Computed values

When AlIn3 (I4/mmm) is calculated with PET-MAD-S 1.6 (machine-learned potential) (remark: doubtful: it relaxed to a cell whose proportions differ from the given one's by over 8%), the energy of mixing from In and Al in the I4/mmm structure is 133.8 meV/atom.